compound; case; method; remark; electron-impact total ionization cross section (TICS) at 50 eV [Å²]; electron-impact total ionization cross section (TICS) at 70 eV [Å²]; electron-impact total ionization cross section (TICS) at 100 eV [Å²]; electron-impact total ionization cross section (TICS) at 200 eV [Å²]; electron-impact total ionization cross section (TICS) at 500 eV [Å²]; electron-impact total ionization cross section (TICS) at 1000 eV [Å²]
gaseous LaBr; name: lanthanum monobromide; binary-encounter-Bethe (BEB) theory on Hartree-Fock orbitals with an ωB97M-V threshold; "not checked against measurements; its ionization threshold is unsure; Hartree-Fock's electronic state may differ from DFT's; a ground state's spin is unsure; spin-contaminated"; 12.5; 11.9; 10.7; 7.66; 4.17; 2.46
gaseous GaMe2(NEtMe); name: (ethylmethylamido)dimethylgallium; binary-encounter-Bethe (BEB) theory on Hartree-Fock orbitals with an ωB97M-V threshold; not checked against measurements; 18.2; 19.4; 18.9; 15.2; 9.09; 5.59
gaseous GeEt2; name: diethylgermanium; binary-encounter-Bethe (BEB) theory on Hartree-Fock orbitals with an ωB97M-V threshold; not checked against measurements; 14.8; 15.2; 14.5; 11.1; 6.36; 3.81
gaseous ZrMeCl; name: chloro(methyl)zirconium; binary-encounter-Bethe (BEB) theory on Hartree-Fock orbitals with an ωB97M-V threshold; "not checked against measurements; its ionization threshold is unsure; Hartree-Fock's electronic state may differ from DFT's; a ground state's spin is unsure"; 11.4; 11.6; 11.0; 8.43; 4.82; 2.90
gaseous P(OH)2; name: dihydroxophosphorus; binary-encounter-Bethe (BEB) theory on Hartree-Fock orbitals with an ωB97M-V threshold; not checked against measurements; 6.13; 6.64; 6.60; 5.43; 3.28; 2.01
gaseous InMe(nPr); name: methyl(propyl)indium; binary-encounter-Bethe (BEB) theory on Hartree-Fock orbitals with an ωB97M-V threshold; not checked against measurements; 15.0; 15.8; 15.3; 12.1; 7.20; 4.40
gaseous Hf(MeCp)Me; name: methyl(methylcyclopentadienyl)hafnium; binary-encounter-Bethe (BEB) theory on Hartree-Fock orbitals with an ωB97M-V threshold; "not checked against measurements; Hartree-Fock's electronic state may differ from DFT's; spin-contaminated"; 21.6; 22.3; 21.3; 16.5; 9.55; 5.75
gaseous As(NMe2)3; name: tris(dimethylamino)arsine; binary-encounter-Bethe (BEB) theory on Hartree-Fock orbitals with an ωB97M-V threshold; not checked against measurements; 25.1; 26.7; 26.1; 20.7; 12.1; 7.32
gaseous HfCl2(NH2); name: amidodichlorohafnium; binary-encounter-Bethe (BEB) theory on Hartree-Fock orbitals with an ωB97M-V threshold; "not checked against measurements; Hartree-Fock's electronic state may differ from DFT's"; 12.4; 12.9; 12.4; 9.72; 5.65; 3.41
gaseous AlMe(nBu); name: butyl(methyl)aluminium; binary-encounter-Bethe (BEB) theory on Hartree-Fock orbitals with an ωB97M-V threshold; not checked against measurements; 16.7; 17.3; 16.5; 12.8; 7.31; 4.39
gaseous Y(OH)2; name: dihydroxoyttrium; binary-encounter-Bethe (BEB) theory on Hartree-Fock orbitals with an ωB97M-V threshold; "not checked against measurements; Hartree-Fock's electronic state may differ from DFT's"; 8.22; 8.52; 8.28; 6.68; 4.02; 2.46
gaseous Ir(allyl)(CO); name: (allyl)(carbonyl)iridium; binary-encounter-Bethe (BEB) theory on Hartree-Fock orbitals with an ωB97M-V threshold; "not checked against measurements; Hartree-Fock's electronic state may differ from DFT's"; 15.9; 16.8; 16.4; 13.3; 7.90; 4.82
gaseous AlMe2(AsH3); name: (arsine)dimethylaluminium; binary-encounter-Bethe (BEB) theory on Hartree-Fock orbitals with an ωB97M-V threshold; not checked against measurements; 15.0; 15.0; 14.0; 10.4; 5.82; 3.45
gaseous In(SiH3)2; name: bis(silyl)indium; binary-encounter-Bethe (BEB) theory on Hartree-Fock orbitals with an ωB97M-V threshold; not checked against measurements; 13.5; 13.5; 12.6; 9.46; 5.43; 3.28
gaseous ZrCp2Me; name: bis(cyclopentadienyl)(methyl)zirconium; binary-encounter-Bethe (BEB) theory on Hartree-Fock orbitals with an ωB97M-V threshold; "not checked against measurements; Hartree-Fock's electronic state may differ from DFT's"; 28.5; 29.8; 28.7; 22.6; 13.1; 7.94
gaseous GaH(NEtMe); name: (ethylmethylamido)hydridogallium; binary-encounter-Bethe (BEB) theory on Hartree-Fock orbitals with an ωB97M-V threshold; not checked against measurements; 13.0; 13.8; 13.4; 10.8; 6.49; 4.02